Computed values

At the r²SCAN+rVV10 level, orthorhombic AuMgCsS2 (Cmme, No. 67) shows a mh* along a of 0.22 mₑ, a hole effective mass along the c axis of 1.5 mₑ and a hole effective mass along the b axis of 33 mₑ.